DFT results

We ran DD-RSH-CAM on 2H-WSe2 in P63/mmc and found that its onset of strong absorption (10 per μm) is 2.132 eV, its reflectance at 589 nm is 38.52 %, its refractive index at 589 nm is 4.230, its extinction coefficient at 589 nm is 0.412, its refractive index at 193 nm is 2.284 and its extinction coefficient at 193 nm is 2.736. As measured, it has a refractive index of 4.5 (at 589 nm, only one index listed). We ran PET-OMat-S (machine-learned potential) on rhombohedral TiNb$_5$Si$_3$ in R3 and found that its energy of formation is -0.07 eV/atom. We ran PBEsol on MgCd2Zn4Te7 in R3m and found that its volume is 30.4 Å³/atom. We ran HSE06 on a 2D form of ordered GeSe$_{0.5}$Te$_{0.5}$ and found that its calculated smallest direct gap is 1.017 eV and its hole mass (harmonic mean over directions) is 0.108 m_e. We ran r2SCAN+rVV10 on Co4NiVS8 in R3m (+1% biaxial strain in the (0001) plane) and found that its largest spin moment on one atom is 2.159 μB. When Pt6AgAu in P4/mmm is calculated with r2SCAN, the volume is 15.7 Å³/atom. When tetragonal SnTe$_3$ in P4/nmm is calculated with OFR2, the density of states within about 0.2 eV of the Fermi level is 0.451 states/eV per atom. We ran TPSS on tetragonal Ba$_2$CuInO$_3$S in P4/nmm (remark: doubtful: the cell isn't fully relaxed) and found that its volume is 17.8 Å³/atom.